amorphous SiO2 with 4.1 OH per nm², aniline adsorbed, 1.45 nm² cell; transition-state theory on ωB97M-V//r2SCAN+rVV10 (remark: not checked against measurements; one patch of a glass that a learned potential made; the slab has a lower form); activation energy of non-dissociative desorption at 250 °C (Arrhenius) 1.06 eV; log10 of the rate coefficient for molecular desorption in s⁻¹ at 150 °C 4.7; log10 of the rate coefficient for molecular desorption in s⁻¹ at 250 °C 7.1; log10 of the rate coefficient for molecular desorption in s⁻¹ at 350 °C 8.7; log10 of the rate coefficient for molecular desorption in s⁻¹ at 450 °C 9.9